PBEsol predicts that B substituting for C (next to 3 Mo and 3 Ta) in Ta2Mo5C3N4 (space group P-6m2) (16.7% B) has a density of states N(E) averaged over approximately EF ± 0.4 eV of 0.450 states/eV per atom. PBEsol gives the Ti₃CoPd₂(1 1 0) surface (space group P4/mmm, #123) (7.9 Å thick film) a net magnetic moment μ of 0.11 μB/atom.